Q: What does r²SCAN+rVV10//rev-vdW-DF2 give for the reaction Mo((CH3)3CN)2Cl2* → Mo((CH3)3CN)2Cl* + Cl* on Mo(110) precovered with 3.4 C2H5 per nm² (surface cell area 1.75 nm²) (remark: the same calculation in rev-vdW-DF2 missed its lab check on clean surfaces' barriers; the saddle has no imaginary mode on a rigid slab)?
A: The energy of the transition state relative to the gas-phase reactant is -4.45 eV.